Calculated properties

otherwise H-covered 4H-SiC(000-1) with bilayer steps, reaction CH3Cl(g) → CH3* + Cl* (dissociative adsorption; CH3 goes to the C atom and Cl to the Si atom) at an atom of a step's edge and a top atom bonded to it (bare Si and bare C), 2.62 nm² cell by rev-vdW-DF2//r2SCAN+rVV10 (remark: not checked against measurements) => adsorption energy before reaction (negative if bound) -0.54 eV, reaction energy (from the separated reactants to the product) -3.88 eV
TiN(001)/amorphous Al2O3/TiN(001) with an excess of 5.2 O atoms nm⁻², Ti atom (bonded to 6 O at 1.89 to 2.21 Å and 1 N at 2.16 Å; bonded to the added O; 2.0 Å into the amorphous Al2O3 from the electrode's outer plane) at interstitial O (2.1 Å into the amorphous Al2O3 from the electrode's outer plane) in a stack by PBEsol ΔSCF on r2SCAN geometries (remark: atoms' shifts narrowly missed their lab check; one small model of the interface; the stack has a lower, rebuilt form; includes a wider rearrangement of the stack; atoms move off their sites; a final state screened by an electron from the metal, up to 1 eV under the poorly screened one) => core-level Ti 2p3/2 binding energy (from the Fermi level, calibrated to one measured line) 456.89 eV, core-level Ti 2p binding-energy shift (relative to the mean line inside the electrode without the defect) 1.41 eV, initial-state part of the Ti 2p shift (relative to the mean line inside the electrode without the defect) 1.45 eV, final-state (screening) part of the Ti 2p shift (relative to the mean line inside the electrode without the defect) -0.04 eV
(001)-oriented ferroelectric KNbO3 film (P4mm) sandwiched between short-circuited rhodium-terminated RhAl(001) electrodes, ferroelectric thickness 17 cation layers, NbO2 terminal planes, CsCl-structure RhAl contacts strained to match the film, ideally abrupt interfaces, one domain by r2SCAN+rVV10 (remark: this method missed its lab check; the electrode is strained by up to 5.6%; sensitive to the k-mesh; carriers spilled into the film in r2SCAN+rVV10, so barriers and fields reflect a pinned band edge, not the interface; includes any change in the interface's bonding) => change in the electron barrier on polarization switching (pointing away from the electrode minus toward it) 0.37 eV, change in the electron barrier on polarization switching (pointing away from the electrode minus toward it, scaled to a thick film) 0.46 eV, effective screening length 0.054 Å
Sr-deficient perovskite SrHfO3 with 1 Sr-site vacancy and 2 Sr-site La per 8 f.u., most stable configuration found, stress-free, Pm symmetry, pseudocubic setting (a ≤ b ≤ c) by DFT-PBEsol (remark: not checked against measurements) => lattice constant a 4.052 Å, lattice constant b 4.053 Å, lattice constant c 4.079 Å, volume per formula unit 66.99 Å³, mean bond angle at the anions that join octahedra 155.9 degrees, largest deviation of a cell angle from 90° 0.4 degrees
wurtzite GaN [P63mc], P on N's site, charge +1, spin 1/2, about C1 symmetry, nucleus: Ga with 3 N at 1.90 to 1.92 Å and 1 P at 2.29 Å, 2.29 Å from the atom with the most spin by hybrid DFT (HSE06) => quadrupole coupling eQVzz/h of ⁶⁹Ga 40.5 MHz, field-gradient asymmetry η 0.15, net spin on the atom (in its Voronoi cell) 0.053 electrons, net s spin on the atom (in its PAW sphere) -0.006 electrons, net p spin on the atom (in its PAW sphere) 0.032 electrons, net d spin on the atom (in its PAW sphere) 0.019 electrons
one oxygen atom on suspended defect-free graphene, at the landing position by r2SCAN+rVV10 => harmonic wavenumber of the guest with the sheet held still (highest mode) 707 cm-1, harmonic wavenumber of the guest with the sheet held still (2nd highest mode) 526 cm-1, harmonic wavenumber of the guest with the sheet held still (3rd highest mode) 411 cm-1
wurtzite AlN with B on 4.17% of the cation sites and Gd on 4.17% of the cation sites, stress-free, one quasi-random Al44B2Gd2N48 cell by r2SCAN+rVV10 => effective coordination number of N 3.8, mean bond length of N 1.878 Å
chd (1,3-cyclohexadiene) adsorbed on Ru(10-15), 1.69 nm² cell, chd: 1,3-cyclohexadiene by RPBE//rev-vdW-DF2 (remark: not checked against measurements; at best metastable in rev-vdW-DF2; a forced packing, past saturation) => mean adsorption energy per adsorbate (negative if bound) (4.1 per nm²) 0.54 eV
O-bound Ru(CO)3(TMM·H) complex from the reaction of Ru(TMM)(CO)3 (TMM = trimethylenemethane) with surface O-H on amorphous SiO2 having 4.1 OH per nm², H2 adsorbed, 1.45 nm² slab cell, gas phase at 10 Pa by transition-state theory on r2SCAN+rVV10 (remark: not checked against measurements; one patch of a glass that a learned potential made; the slab has a lower form) => log10 of the equilibrium fractional coverage by the intact molecule, ignoring reactions (250 °C) -8.1
H-terminated Si(111) (one H per top-layer Si atom), Cl atom (in ClMoO2; bonded to Mo) of the adsorbed product of the step Si-H* + MoO2Cl2 → Si-MoO2Cl* + HCl, surface concentration Γ = 0.87 nm⁻² by PBEsol ΔSCF on r2SCAN+rVV10 geometries (remark: its lab check passed, but had no case like this; the product may have lower forms; less sure, as electrons probably drifted into a level that the hole pulls down) => core-level Cl 2p3/2 binding energy (from the vacuum level of the adsorbate-free surface, calibrated to one measured line) 204.11 eV
dissociative electron ionisation of an isolated GeS2 molecule giving neutral GeS, S⁺ and 2 outgoing electrons by r2SCAN-D4//ωB97X-D3(BJ) (remark: not checked against measurements) => thermochemical threshold energy at 0 K 13.26 eV
aqueous half-reaction [CuBr(H2O)4]⁺ + e⁻ ⇌ [CuBr(H2O)3] + H2O by PBE0-D3(BJ)/SMD//B3LYP-D4 with no outer waters and a literature proton hydration energy (remark: the same calculation in ωB97M-V/SMD missed its lab check; the method's mean absolute error on like measurements is 0.38 V) => standard reduction potential vs SHE 0.56 V
bilayer of WSSe (Se-W-S from the bottom) on MoSSe (S-Mo-Se from the bottom) in AbA BcB stacking, stacking sequence read from the bottom up, capital letters denote anions, lattice-matched by strain by r2SCAN+rVV10 (remark: not checked against measurements) => valence band maximum relative to the vacuum above (at Γ) -5.911 eV, share of the valence band maximum on layer 1 from the bottom 28 %, share of the valence band maximum on layer 2 from the bottom 72 %, conduction band minimum relative to the vacuum above (at K) -4.552 eV, share of the conduction band minimum on layer 1 from the bottom 100 %, share of the conduction band minimum on layer 2 from the bottom 0.00 %
HfO2(001) (monoclinic, hydroxylated, bridging OH at 7.6 nm⁻²), Hf atom (in C6H17HfN2O; bonded to 2 N and O, and to 3 O of the surface) of the adsorbed product of the step O-Hf(NEtMe)3* + H2O → O-Hf(NEtMe)2(OH)* + HNEtMe (earlier: Hf(NEtMe)4 binds at O-H and loses NEtMe as HNEtMe), surface concentration Γ = 0.95 nm⁻² by r2SCAN ΔSCF on r2SCAN+rVV10 geometries (remark: its lab check passed, but had no case like this; its calibration, in a metal, may not carry over; the product may have lower forms; less sure for a transition metal in a compound) => core-level Hf 4f7/2 binding energy (from the vacuum level of the adsorbate-free surface, calibrated to one measured line) 20.82 eV
Si0.5Ge0.5(100)-(2×1):H (1 H per dimer atom), reaction Si-H* + SiMe3(NMe2) → Si-NMe2* + SiHMe3 (SiMe3(NMe2) = (dimethylamino)trimethylsilane), surface cell area 1.22 nm² by ωB97M-V//r2SCAN+rVV10 (remark: r2SCAN+rVV10 missed its lab check on barriers; one random arrangement of the alloy) => activation barrier (from the adsorbed state) 1.34 eV, transition-state energy (relative to the separated reactants) 0.81 eV
polar orthorhombic (Pca21) Hf0.5Zr0.5O2 with Ba on 3.12% of the cation sites and compensating vacancies on 1.56% of the O sites, stress-free, one SQS (Zr16Hf15BaO63), homogeneous switching, polar layers become spacers and spacers become polar by DFT-PBEsol (remark: the same calculation in r2SCAN+rVV10 missed its lab check; real films switch at far lower fields) => intrinsic coercive field from the path's steepest slope (forward) 11.6 MV/cm, intrinsic coercive field from the path's steepest slope (backward) 10.1 MV/cm
HfZrO4 [Pc], C on O's site next to a vacancy of O, polar orthorhombic phase, Hf and Zr in alternate (001) planes, charge -1, spin 1/2, on the O site with 1 Hf and 2 Zr at a mean 2.11 Å and the O site with 2 Hf and 2 Zr at a mean 2.19 Å, about C1 symmetry, nucleus: Hf with 6 O at 2.09 to 2.29 Å and 1 C at 2.15 Å, 6.14 Å from the atom with the most spin by PBEsol on HSE06 geometries (remark: this charge is never the stable one; the isotropic part lacks core polarization) => isotropic ¹⁷⁷Hf hyperfine coupling a 40.1 MHz, axial ¹⁷⁷Hf hyperfine coupling b (A∥ = a + 2b) 1.45 MHz
the gas-phase dissociative electron attachment e⁻ + Mo(NtBu)F → Mo(NtBu) + F⁻ by B2GP-PLYP-D3(BJ)//ωB97X-D3(BJ) (remark: not checked against measurements; a ground state's spin is unsure; spin-contaminated) => thermochemical threshold energy at 0 K 2.88 eV
gas-phase abstraction Ir(acac)(cod) + OH → Ir(CH3C(O)CHC(CH2)O)(cod) + H2O, acac: acetylacetonate, cod: 1,5-cyclooctadiene by ωB97M-V//ωB97X-D3(BJ) (remark: this method missed its lab check on transition metals' reaction enthalpies) => reaction enthalpy at 298 K -94.9 kJ/mol, Gibbs energy of reaction at 100 °C and 1 bar -97.9 kJ/mol, Gibbs energy of reaction at 200 °C and 1 bar -99.1 kJ/mol, Gibbs energy of reaction at 300 °C and 1 bar -100.4 kJ/mol, Gibbs energy of reaction at 400 °C and 1 bar -101.7 kJ/mol
atomic H adsorbed on Al/Ni-terminated NiAl(110) precovered with 6.4 CN per nm², supercell area of 0.94 nm² by rev-vdW-DF2 => net Bader charge on the adsorbate -0.33 e, work function change on adsorption -0.18 eV, highest harmonic wavenumber of the adsorbate 1245 cm-1
a parallel bilayer of WSe2 midway between AbA BcB and AbA CaC stacking, sites lettered from the bottom, anions in capitals, doped by two symmetric gates, carriers at 300 K, atoms held fixed by DFT (LDA) (remark: not checked against measurements) => electronic free energy relative to AbA BcB stacking with 3×10¹³ holes per cm² 20.20 meV per unit cell, electronic free energy relative to AbA BcB stacking with 1×10¹³ holes per cm² 19.25 meV per unit cell, electronic free energy relative to AbA BcB stacking with 0.3×10¹³ holes per cm² 18.81 meV per unit cell, electronic free energy relative to AbA BcB stacking with no carriers 18.61 meV per unit cell, electronic free energy relative to AbA BcB stacking with 0.3×10¹³ electrons per cm² 18.61 meV per unit cell, electronic free energy relative to AbA BcB stacking with 1×10¹³ electrons per cm² 18.60 meV per unit cell
wet-etch step in which aqueous Cl⁻ breaks the Mo-O bond of the MoO3 cluster model MoO2(OH)-OMoO2OH, 1 M etchant, 3 more waters treated explicitly, bond from the metal to the incoming group forms first by ωB97M-V/SMD//B3LYP-D4 (remark: this method missed its lab check; the change with temperature is unreliable; the metal has fewer neighbors than in many solids, so may react far more easily than its film; the metal may hold too few waters; ωB97M-V's barriers on metals are below measured ones; forms with a further bridge, which can be much lower, were left out) => Gibbs energy barrier at 80 °C (largest rise from the reactants or any minimum reached first) 38.5 kJ/mol, log10 of the Eyring rate per bond in s⁻¹ (80 °C, 1 mol/L of etchant) 7.2
interstitial nitrogen at the Σ3 (111)[1-10] symmetric tilt GB in RhAl (CsCl structure type), one impurity atom per 0.61 nm² by DFT (r2SCAN) (remark: not checked against measurements) => segregation energy from an interstitial site in bulk RhAl (negative if bound) (most stable site) -1.28 eV
Ni(CH2CHCH2)2 adsorbed on Ni-terminated δ-Ni2Si(100) (axes b < a < c) by detailed balance with unit sticking on RPBE//rev-vdW-DF2 (remark: the same calculation in rev-vdW-DF2 missed its lab check on binding energies) => log10 of the desorption rate constant in s⁻¹ (200 °C) 5.8, log10 of the desorption rate constant in s⁻¹ (300 °C) 8.0, log10 of the desorption rate constant in s⁻¹ (400 °C) 9.4